First-principles data

At the DFT (PBEsol) level, Pd8Pb3Si (P-6m2) (at 4 GPa) shows a density of electronic states g(E) within roughly 0.4 eV on either side of the Fermi level of 0.441 states/eV per atom.
According to DFT (PBE), NbSi5C6 (P3m1) has a density of electronic states g(E) within roughly 0.4 eV on either side of the Fermi level of 0.200 states/eV per atom.